| Crystal | Symmetry | Case | Functional | Result |
|---|---|---|---|---|
| cubic AlNb3 | #223 | isolated [111] wire in vacuum, 0.45 nm in diameter,, 8 atoms per unit cell, composition Al2Nb6 | r2SCAN | bond deficit of the ideal cut normalised to the bulk bond count (r_cut = 3.49 Å) 63 %; undercoordinated atom fraction (as cut, before relaxation) 100 % |
| cubic AlSc | #221 | isolated [100] wire in vacuum, 1.32 nm in diameter,, 24 atoms per unit cell, composition Al12Sc12 | r2SCAN | bond deficit of the ideal cut normalised to the bulk bond count (r_cut = 3.51 Å) 22 %; undercoordinated atom fraction (as cut, before relaxation) 67 % |
| orthorhombic PdSi | #62 | isolated [100] wire in vacuum, 0.64 nm in diameter,, 12 atoms per unit cell, composition Pd6Si6 | r2SCAN | bond deficit of the ideal cut normalised to the bulk bond count (r_cut = 2.93 Å) 37 %; undercoordinated atom fraction (as cut, before relaxation) 92 % |